Calculated properties

We ran BEEF-vdW on the (100) facet of Ni3Cu4 in C2/m (12.3 Å film) and found that its density of states within about 0.2 eV of the Fermi energy is 0.873 states/eV per atom. We ran r²SCAN on the (010) surface of CrPtNi3 in C2/m (7.2 Å film) and found that its E_vac − E_F is 4.93 eV. When a (11-20) film of Sr2BiI (about 10 Å thick (on the ordered crystal's own axes), with Sb for the outermost Bi) is calculated with r²SCAN, the computed lowest direct band-gap energy E_dir is 1.370 eV. When the (010) facet of Co2P2O7 in P2_1/c (9.7 Å film) is calculated with GGA-PBEsol (remark: not the ground state), the magnetic moment is 0.55 μ_B/atom. We ran PET-OMat-S (machine-learned potential) on Ga2ScIn3N6 in P1 and found that its formation energy from the elements is -0.39 eV atom⁻¹. We ran GGA-PBEsol on Ti5In2Bi in I4/mmm (remark: without LO-TO splitting) and found that its highest optical phonon frequency at Γ is 245 cm^-1. We ran GGA-PBEsol on Ge replacing vanadium (Ge_V) in scheelite LuVO4 (1 in 4) and found that its substitutional energy is 4.50 eV. We ran LDA on a (100) film of Co2Ge (about 7 Å thick, with Pt for the outermost Co) and found that its magnetic moment is 0.42 μ_B/atom.